YPtAg intermetallic (Cmcm, #63) by r2SCAN meta-GGA => bulk modulus 110 GPa
sodium heptafluoroniobate (Na2NbF7) (C2/c, #15) by r2SCAN meta-GGA => niobium 4d occupation number per atom 2.1, normalized first moment of the occupied Nb 4d projected density of states about the VBM -3.42 eV, fluorine 2p occupation number per atom 5.6, normalized first moment of the occupied F 2p projected density of states about the VBM -1.60 eV
Ag2AsS3 (Imm2, #44) by r2SCAN meta-GGA => average interband ε₂ between 800 and 2500 nm 3.9
LaAgSn intermetallic (P6_3/mmc, #194) by r2SCAN meta-GGA => main component Vzz of the EFG tensor at Sn -4.76 ×10²¹ V/m², (Vxx − Vyy)/Vzz at the Sn site 0.00
PrRu4P12 (Im-3) by r2SCAN meta-GGA => main component Vzz of the EFG tensor at Pr 0.00 ×10²¹ V/m², main component Vzz of the EFG tensor at Ru 7.58 ×10²¹ V/m², (Vxx − Vyy)/Vzz at the Ru site 0.00, magnitude of the Ru quadrupole coupling constant 84.4 MHz, highest-frequency Ru NQR line 25.3 MHz, main component Vzz of the EFG tensor at P -5.66 ×10²¹ V/m²
GaHf4S8 (gallium hafnium sulfide) (F-43m, #216) by r2SCAN meta-GGA => N(EF) with SOC 0.41 per eV per atom
Ni12Pt3Zn intermetallic (P4/mmm, #123) by r2SCAN meta-GGA => nickel 3d occupation number per atom 8.8, barycentre of the filled part of the Ni 3d band referenced to the Fermi energy -2.14 eV, platinum 5d occupation number per atom 9.1, barycentre of the filled part of the Pt 5d band referenced to the Fermi energy -4.04 eV, zinc 3d occupation number per atom 10, barycentre of the filled part of the Zn 3d band referenced to the Fermi energy -7.37 eV
gamma-calcium sulfate (P6_222, #180) by r2SCAN shifted to the HSE06 gap => ordinary refractive index at 589 nm 1.55, index of refraction along c at a wavelength of 589 nm 1.59 [measured: refractive index 1.505 (γ, at 589 nm, in the basal plane), refractive index 1.548 (at 589 nm, along c, uniaxial form)]
KCuGa2Cl8 (potassium copper gallium chloride) (P-3, #147) by r2SCAN+rVV10 => energy separation between the two highest valence bands 0.00 eV
K4BeF6 (Cc) by r2SCAN meta-GGA => average net Bader charge per K atom 0.89 e, average net Bader charge per Be atom 1.77 e, average net Bader charge per F atom -0.89 e
Fe6CoIr intermetallic (P4/mmm, #123) by r2SCAN meta-GGA => DOS at the Fermi level 0.31 per eV per atom
BiScV2O8 (bismuth scandium vanadium oxide) (P-3m1, #164) by r2SCAN meta-GGA => bulk modulus 106 GPa